bare W(110) vs. amorphous Si3N4, NH2 and NH densities 4.3 and 4.3 nm⁻², initial uptake of Hf(NO3)4 after the inhibitor acetylacetone (enol) (100 Pa; a full layer wherever it stays), precursor at 10 Pa
functional: transition-state theory on optB88-vdW//r²SCAN+rVV10 (no better than guessing on published processes)
remark: r2SCAN+rVV10 missed its lab check on sticking probabilities; first steps on ideal surfaces, not a film's selectivity; one patch of a glass that a learned potential made; the limits are for a further step that takes 1 s or no time; the slab has a lower form; this approach missed its lab check on selectivity; uptake on Si3N4 may be too high; uptake on W(110) may be too high
lower bound on the orders of magnitude by which uptake is faster on W(110) than on Si3N4 at 150 °C: 0.0
lower bound on the orders of magnitude by which uptake is faster on W(110) than on Si3N4 at 250 °C: 33.5
lower bound on the orders of magnitude by which uptake is faster on W(110) than on Si3N4 at 350 °C: 29.3
upper limit of the common logarithm of the uptake rate on W(110) divided by that on Si3N4, 150 °C: 50.7
upper limit of the common logarithm of the uptake rate on W(110) divided by that on Si3N4, 250 °C: 42.5
upper limit of the common logarithm of the uptake rate on W(110) divided by that on Si3N4, 350 °C: 36.8